r2SCAN run on BaLa8Ir5 [#87] finished: mass density = 8.21 g/cc, energy relative to competing phases = 175 meV per atom, atomization energy per atom = 5.43 eV/atom, density of states at the Fermi level = 0.89 per eV per atom
r2SCAN+rVV10 run on HfRhZn [#62] finished: mass density = 11.78 g/cc, energy relative to competing phases = 77 meV per atom, atomization energy per atom = 5.39 eV/atom, density of states at the Fermi level = 0.48 per eV per atom
r2SCAN run on KAg2AsO4 [I-42m] finished: mass density = 5.35 g/cc, energy relative to competing phases = -12 meV per atom, atomization energy per atom = 3.75 eV/atom
r2SCAN run on TbCuOS [#129] finished: mass density = 7.39 g/cc, energy relative to competing phases = 26 meV per atom
r2SCAN run on CaBeP [#194] finished: mass density = 2.61 g/cc, energy relative to competing phases = 95 meV per atom, atomization energy per atom = 3.96 eV/atom, density of states at the Fermi level = 0.38 per eV per atom
r2SCAN run on V5C2 [P-1] finished: mass density = 5.86 g/cc, energy relative to competing phases = 48 meV per atom, atomization energy per atom = 5.93 eV/atom, density of states at the Fermi level = 0.58 per eV per atom
rev-vdW-DF2 run on GeAsTe [#12] finished: mass density = 5.54 g/cc, energy relative to competing phases = 96 meV per atom, density of states at the Fermi level = 0.29 per eV per atom
r2SCAN run on Mn2Fe3Ge [#141] finished: mass density = 7.84 g/cc, energy relative to competing phases = 85 meV per atom, atomization energy per atom = 4.07 eV/atom, density of states at the Fermi level = 0.52 per eV per atom
r2SCAN run on Na2Zn3F8 [#12] finished: mass density = 3.91 g/cc, energy relative to competing phases = 20 meV per atom, atomization energy per atom = 3.75 eV/atom
PBEsol run on AlNb3N4 [Pm-3m] finished: mass density = 7.34 g/cc, energy relative to competing phases = 363 meV per atom, density of states at the Fermi level = 0.50 per eV per atom
r2SCAN run on ZrSnSe4 [#10] finished: mass density = 5.27 g/cc, energy relative to competing phases = 61 meV per atom, atomization energy per atom = 4.12 eV/atom
r2SCAN run on Sc6In2O [Fm-3m] finished: mass density = 4.73 g/cc, energy relative to competing phases = 23 meV per atom, atomization energy per atom = 4.57 eV/atom, density of states at the Fermi level = 0.72 per eV per atom